DFT results

According to SevenNet-0 (machine-learned potential), Cu3AuSb8 (space group C2/m, no. 12) (remark: doubtful: it relaxed to a cell whose proportions differ from the given one's by over 8%) has an energy of formation of 0.02 eV per atom.